Computed values

Q: What does r2SCAN give for rhombohedral Cd5Mg2S6Se (R3m, #160)?
A: The formation energy is -1.0 eV per atom.

Q: What does WC give for monoclinic Tl2PbBr4 (C2/m, #12)?
A: The calculated band gap is 2.1 eV.

Task: estimate the MACE-MPA-0 (machine-learned potential) result for tetragonal Al5N4P (I-4m2, #119).
Answer: formation energy -1.2 eV per atom

Q: What does PBEsol+U give for monoclinic KNaMnCl6 (C2, #5) (120° magnetic spiral)?
A: The magnetic moment is 0.0 μB per atom.

Task: estimate the PBEsol result for rhombohedral LiNbS3 (R-3, #148).
Answer: elastic Debye temperature 330.7 K

Q: What does PET-OMat-S (machine-learned potential) give for orthorhombic LaZn4Ga2 (Cmmm, #65)?
A: The lowest optical phonon at the zone centre (negative if imaginary) is 37.47 cm⁻¹.

Task: estimate the r2SCAN+rVV10 result for hexagonal Mo3VS8 (P-6m2, #187) (under 4.5 GPa).
Answer: density of states within about 0.4 eV of the Fermi level 0.109 states/eV per atom, spin polarisation near the Fermi level -48.59 % and largest spin moment on one atom 0.898 μB

Task: estimate the PBEsol result for VS2 (Pa-3) (spins tetrahedral).
Answer: mean distance to the nearest neighbour 2.258 Å

Q: What does r2SCAN give for triclinic Na4AuI2Cl (P-1, #2)?
A: The hole mass (harmonic mean over directions) is 1.046 m_e.

Task: estimate the r2SCAN result for hexagonal ScInS2 (P63/mmc, #194) ((10-10)-plane biaxial strain: -1%).
Answer: hole mass (harmonic mean over directions) 0.288 m_e, energy relative to the unstrained cell 1.633 meV/atom and mean in-plane stress, positive in tension -1.178 GPa

Task: estimate the PBEsol result for trigonal WTiCrC3 (P3m1, #156).
Answer: lattice constant a 2.860 Å, lattice constant c 8.141 Å, density 9.204 g/cm³ and mean distance to the nearest neighbour 2.102 Å

Task: estimate the r2SCAN+D3(BJ) result for Ti2Se3Te (P-6m2).
Answer: lattice constant a 3.541 Å, lattice constant c 25.77 Å, density 5.462 g/cm³, mean distance to the nearest neighbour 2.623 Å, shortest distance from Te to its first shell of neighbours 2.742 Å and longest distance from Te to its first shell of neighbours 2.742 Å

Q: What does PBEsol give for Sr3Fe3Si2NbO14 (P321) (spins 120° order)?
A: The energy relative to the parallel start is -72.32 meV per Fe atom.

Task: estimate the r2SCAN result for monoclinic copper(II) sulphide (C2/m, #12) (remark: doubtful).
Answer: β of the conventional cell 113.2 °

Task: estimate the TM result for triclinic C6H8Al2O4 (P-1, #2) (remark: doubtful: it includes the strain energy of another functional's geometry).
Answer: formation energy -0.8 eV per atom

Task: estimate the r2SCAN result for trigonal CoAu2CuIn (P3m1, #156) (remark: doubtful: it includes the strain energy of another functional's geometry).
Answer: formation energy 0.2 eV per atom

Task: estimate the WC result for tetragonal Cs2MgSnTe4 (I-42m, #121).
Answer: hole mass (harmonic mean over directions) 0.481 m_e

Task: estimate the PBEsol result for orthorhombic CoPd7B4 (Amm2, #38).
Answer: magnetic moment 0.0 μB per atom

Task: estimate the r2SCAN result for TiTa2Mo (P4/mmm).
Answer: volume 17 Å³ per atom

Q: What does PBEsol+DMFT give for tetragonal VRhAuZn (I-4m2, #119)?
A: The largest lasting moment of a d shell in the paramagnet is 1.733 μB, the largest instantaneous moment of a d shell is 2.462 μB and the mass enhancement of the quasiparticles is 2.924.

Q: What does PBEsol give for rhombohedral KAg2BiCl6 (R-3, #148)?
A: The density is 3.742 g/cm³, the mean distance to the nearest neighbour is 2.718 Å, the lattice constant a is 6.851 Å, the lattice constant c is 22.16 Å and the mean distance from the Bi site to its 6 nearest neighbours is 2.714 Å.

Q: What does rev-vdW-DF2 give for cubic tellurium(VI) fluoride (Im-3m, #229) (under 6 GPa) (remark: without LO-TO splitting)?
A: The highest zone-center phonon is 719 cm⁻¹.

Q: What does r2SCAN give for tetragonal Rh5Pt3 (I-4m2, #119)?
A: The calculated band gap is 0.0 eV.

Task: estimate the r2SCAN result for Ge6Se5Te (C2/m).
Answer: formation energy -0.1 eV per atom

Task: estimate the HSE06 result for rhombohedral Ni2CoGaO6 (R3, #146) (+3% equibiaxial strain in (0001), other strain components zero).
Answer: largest spin moment on one atom 1.658 μB

Task: estimate the r2SCAN result for monoclinic Ti3MoSi4 (Pm, #6) (-4.5% equibiaxial strain in (001), other strain components zero).
Answer: mean distance to the nearest neighbour 2.373 Å, shortest distance from Ti to its first shell of neighbours 2.427 Å and longest distance from Ti to its first shell of neighbours 2.693 Å

Task: estimate the MACE-MPA-0 (machine-learned potential) result for monoclinic ordered Ge0.5Si0.5O2 (Cm, #8) (ordered Cm structure with 50% unlike-atom pairs).
Answer: energy relative to the Cm order with 75% unlike pairs -0.447 meV/atom

Q: What does WC give for cubic MnCo2Al (Fm-3m, #225) (remark: doubtful: the average over energy may be far from the value at the Fermi level itself, and can even change the other way)?
A: The density of states within about 0.4 eV of the Fermi level is 0.758 states/eV per atom.

Task: estimate the LDA result for trigonal ordered CdBe2Se1.5Te1.5 (P3m1, #156).
Answer: calculated smallest direct gap 0.386 eV

Task: estimate the HSE06 result for orthorhombic KBa2BiO5 (Immm, #71).
Answer: formation energy -1.9 eV per atom

Q: What does PBEsol give for Ru3Cu7 (Cm)?
A: The density of states within about 0.2 eV of the Fermi level is 0.821 states/eV per atom.

Task: estimate the PBEsol result for monoclinic Ba3Ag2P4 (C2/m, #12).
Answer: density 5.718 g/cm³, mean distance to the nearest neighbour 2.648 Å, lattice constant a 11.62 Å, lattice constant b 4.450 Å, lattice constant c 8.469 Å and β of the conventional cell 94.54 °